First-principles data

At the PBEsol level, a neutral boron monovacancy (site 4 of 4) in InAlB4N6 in #8 (36-atom cell, from the pure elements) shows a defect formation enthalpy ΔHf of 6.89 eV. According to PBE, a neutral Fe-on-Li antisite (site 1 of 2) in Li2FeNiO4 in I-4m2 (32-atom cell, from the pure elements) (remark: doubtful: it includes the strain energy of another functional's geometry) has a defect formation enthalpy ΔHf of 2.67 eV. According to PET-OMat-S (machine-learned potential), a neutral aluminum monovacancy in InAlPAs in #25 (32-atom cell, from the pure elements) has a defect formation enthalpy ΔHf of 4.06 eV. According to LDA, a neutral carbon monovacancy (site 1 of 2) in Zr2CN in #164 (36-atom cell, from the pure elements) (remark: doubtful: it includes the strain energy of another functional's geometry) has a defect formation enthalpy ΔHf of 1.29 eV. According to PBE, a neutral Pt vacancy (site 2 of 2) in Pt3Fe in P4/mmm (32-atom cell, Pt-rich) has a defect formation enthalpy ΔHf of 1.58 eV. According to rSCAN, a neutral lattice vacancy (site 2 of 2) in Sm-type lithium (48-atom cell, from the pure elements) (remark: doubtful: it includes the strain energy of another functional's geometry) has a defect formation enthalpy ΔHf of 0.59 eV. According to PET-OMat-S (machine-learned potential), neutral antisite phosphorus on the aluminum sublattice in CuAlGe2P4 in #82 (32-atom cell, from the pure elements) has a defect formation enthalpy ΔHf of 2.40 eV. At the PBE level, a neutral H interstitial in beta-Ge3N4 in P63/m (28-atom cell, Ge-rich) shows a defect formation enthalpy ΔHf of 1.73 eV. At the PET-OMAD-S (machine-learned potential) level, a neutral carbon interstitial in Hf2Zr2C3N in #166 (32-atom cell, from the pure elements) shows a defect formation enthalpy ΔHf of 3.93 eV. According to MS2, a neutral Cs vacancy in CsH2PO4 in P21/m (32-atom cell, from the pure elements) (remark: doubtful: it includes the strain energy of another functional's geometry) has a defect formation enthalpy ΔHf of 5.32 eV. At the PBE level, a neutral indium monovacancy (site 2 of 2) in YSc5In2N8 in #160 (48-atom cell, from the pure elements) (remark: doubtful) shows a defect formation enthalpy ΔHf of 4.51 eV. According to PBE+D3, neutral antisite magnesium on the gold sublattice in CsCl-type MgAu (32-atom cell, Mg-rich) (remark: doubtful: it includes the strain energy of another functional's geometry) has a defect formation enthalpy ΔHf of -0.60 eV. At the PET-OMat-S (machine-learned potential) level, a neutral zinc interstitial in 6H-zinc sulfide in #186 (36-atom cell, S-rich) shows a defect formation enthalpy ΔHf of 4.50 eV. According to MACE-MPA-0+D3(BJ) (machine-learned potential), a neutral Ge vacancy in Zn2SnGeO6 in R3 (40-atom cell, from the pure elements) has a defect formation enthalpy ΔHf of 9.77 eV. At the PBE level, a neutral copper monovacancy in AgCuAl2 in #10 (32-atom cell, from the pure elements) shows a defect formation enthalpy ΔHf of 0.65 eV. According to r2SCAN, a neutral oxygen monovacancy (next to 2 Ir) in WIrO6 in #123 (32-atom cell, from the pure elements) has a defect formation enthalpy ΔHf of 2.57 eV. At the LAK level, a neutral O vacancy in Ca4PSbO in I4mm (35-atom cell, from the pure elements) (remark: doubtful: it includes the strain energy of another functional's geometry) shows a defect formation enthalpy ΔHf of 7.02 eV. According to MACE-MPA-0 (machine-learned potential), neutral interstitial copper in NaCl-type tin telluride (32-atom cell, Sn-rich) has a defect formation enthalpy ΔHf of 0.70 eV. According to r²SCAN+rVV10, neutral antisite cobalt on the iron sublattice in FeCo2PtNi4 in #115 (32-atom cell, from the pure elements) (remark: doubtful: it includes the strain energy of another functional's geometry) has a defect formation enthalpy ΔHf of 0.25 eV. At the PW91 level, a neutral oxygen monovacancy in cubic spinel cadmium indate (28-atom cell, from the pure elements) (remark: doubtful: it includes the strain energy of another functional's geometry) shows a defect formation enthalpy ΔHf of 3.59 eV. At the r²SCAN+rVV10 level, a neutral O vacancy in MgO in Fm-3m (54-atom cell, Mg-rich) shows a defect formation enthalpy ΔHf of 1.47 eV. According to vdW-DF-cx, a neutral germanium monovacancy (next to 4 Ge) in ordered Sn0.125Ge0.875 in #215 (32-atom cell, Ge-rich) (remark: doubtful: it includes the strain energy of another functional's geometry) has a defect formation enthalpy ΔHf of 2.10 eV. At the PET-OMat-S (machine-learned potential) level, a neutral titanium monovacancy (site 2 of 2) in Ba2SrTi3O9 in #6 (30-atom cell, from the pure elements) shows a defect formation enthalpy ΔHf of 13.88 eV. At the PBEsol level, neutral interstitial oxygen in VIr3 in #221 (32-atom cell, V-rich) shows a defect formation enthalpy ΔHf of 1.70 eV.